Cu2BeGeSe4 (I-42m, no. 121) by GGA-PBEsol => volume 20.0 Å³/atom
Sc5N4 (R-3m) by HSE06+D3(BJ) => volume 12.4 Å³/atom
rock salt chromium monocarbide, -1.6% biaxial strain in the (110) plane by PET-OMat-S (machine-learned potential) => volume 8.2 Å³/atom
ZnCa2As2 (Cmc2_1, no. 36) by SevenNet-0 (machine-learned potential) => volume 24.2 Å³/atom
FeNi5 (P2/m) by HSE12 => volume 11.4 Å³/atom
ordered In0.25Al0.75As0.5Sb0.5 (Cm, no. 8) by r2SCAN meta-GGA => volume 27.4 Å³/atom
Bi2S2Se (R-3m, no. 166), -0.8% uniaxial strain along [1-100] by HSE06+D3(BJ) => volume 25.6 Å³/atom
NiSrTeO6 (P312, no. 149) by HSE06 hybrid DFT => volume 13.1 Å³/atom